Simulation summary

rev-vdW-DF2 gives a sheet of GeTe (space group P212121) (2 layers) a computed band gap of 0.70 eV. In the lab, bulk GeTe (R3m) shows an optical gap of 0.8 eV (crystalline, approximate absorption edge, probably Burstein-shifted above the true gap). PET-OMat-S (machine-learned potential) predicts that AsP3 (space group R3) has an elastic constant C44 of 40.74 GPa, a Hill-averaged Poisson ratio of 0.225, a speed of sound (longitudinal, polycrystalline) of 4.598 km s⁻¹, a transverse acoustic velocity v_T in polycrystalline form of 2.740 km s⁻¹ and a Debye temperature Θ_D from the average sound velocity of 329.5 K. HSEsol predicts that the Ti2WCo3Ge3 (010) surface (space group Amm2) (film thickness 15.7 Å) (remark: doubtful) has a vacuum work function of 3.91 eV. GGA-PBEsol gives C substituting for N (site 2 of 8) in In5Ga2AlN8 (space group P3m1) (1 in 24) (remark: doubtful) a total spin moment per cell of 0.119 μB and a largest local magnetic moment (spin contribution) of 0.041 μB. r²SCAN+SOC gives a neutral Cu-on-Zr antisite (site 2 of 2) in ZrCuGa (space group Imm2) (24-atom cell) a DOS within ~0.4 eV of E_F of 0.560 states/eV per atom. HISS gives Al substituting for In (4-fold site) in Au2CuIn2Sn (space group P-4m2) (1 in 8) a DOS within ~0.4 eV of E_F of 0.297 states/eV per atom. GGA-PBEsol predicts that the Ni2InSn2 (100) surface (space group Pmmn) (film thickness 6.6 Å) has a γ_surf of 0.85 J/m2. r²SCAN predicts that a neutral Ca vacancy in CaRh2Ge2 (space group P4/nmm) (30-atom cell) has a DOS within ~0.4 eV of E_F of 0.426 states/eV per atom. HISS predicts that the LaPdGe2 (001) surface (space group Cmcm) (film thickness 6.6 Å) has a DOS within ~0.2 eV of E_F of 0.598 states/eV per atom. MS0 gives the CsAuSe2S (001) surface (space group C2/c) (film thickness 3.5 Å) (remark: doubtful: it includes the strain energy of another functional's geometry) a γ_surf of 0.10 J/m2. LDA gives a neutral Mn-on-S antisite (next to 3 Mn) in Mn3PtS8 (space group R-3m) (24-atom cell) (remark: doubtful: the moment doesn't fit the electron count, so bands are partly filled on this k-mesh) a total spin moment per cell of 14.12 μB and a largest local magnetic moment (spin contribution) of 3.269 μB. HSEsol+SOC gives a 2D sheet of Zr2Pt3Se10 (space group C2/m) (1L) a CBM depth below vacuum of 4.46 eV. GGA-PBEsol gives Ta-site Hf in Ta2RhAl3 (space group P63/mmc) (1 of 12 replaced) a DOS within ~0.4 eV of E_F of 0.620 states/eV per atom. B3LYP predicts that Zn3CdSSe2Te (space group Ima2) (remark: doubtful: it includes the strain energy of another functional's geometry) has an alloy formation enthalpy from the Amm2 parent compounds Cd4SSe2Te and Zn4SSe2Te of 13.50 meV per atom. HSE06 gives Fe-site Mn in ferric arsenate (space group P-1) (1 of 10 replaced) a substitution energy E_sub of -0.07 eV. HSE06 predicts that Ag-site Au (site 2 of 3) in Co5Ag3 (space group P3m1) (Au doping level: 16.7%) (remark: doubtful: the cells may be in different spin or electronic states, so their differences needn't come from the stated change) has a DOS within ~0.4 eV of E_F of 0.309 states/eV per atom, a near-E_F spin polarization of -26.54 %, a total spin moment per cell of 20.6 μB and a largest local magnetic moment (spin contribution) of 2.288 μB. GGA-PBEsol gives Sc4In4Te7Se (space group R3m) a cell volume per atom of 28.6 Å3/atom. HSE06 predicts that Ni-site Cu (site 1 of 3) in CrNi7 (space group P-6m2) (1 of 21 replaced) (remark: doubtful) has a total spin moment per cell of 25.82 μB. GGA-PBEsol gives the Zr3Co2PtAl3 (10-10) surface (space group P-62m) (film thickness 18.0 Å) a vacuum work function of 3.83 eV. HSEsol predicts that Hf2TiSnTe2S6 (space group Pm) has a computed band gap of 0.00 eV. GGA-PBEsol predicts that Cu2HgPbSe4 (space group Amm2) has a DOS within ~0.4 eV of E_F of 0.475 states/eV per atom. LDA gives the BaCaCdAs2 (100) surface (space group Cmc21) (film thickness 6.6 Å) a CBM depth below vacuum of 3.63 eV. MACE-MPA-0 (machine-learned potential) gives a neutral W vacancy defect (site 1 of 2) in WMoS2Te2 (space group Pm) (24-site supercell, all Δμ = 0 relative to the elemental phases) (remark: doubtful: it includes the strain energy of another functional's geometry) an energy of formation of 2.18 eV. r²SCAN predicts that Pt-site Co (4-fold site) in Sr2Pt3ZnGe4 (space group P-4m2) (Co doping level: 16.7%) has a DOS within ~0.4 eV of E_F of 0.471 states/eV per atom.